DFT results

| Formula | Theory | Band offset VBM(film) − VBM(substrate) [eV] | Band offset CBM(film) − CBM(substrate) [eV] |
|---|---|---|---|
| film of BaHfN2(001) on Ba2CaWO6(001) | r2SCAN+rVV10 with HSE06 band edges | 1.71 | -0.39 |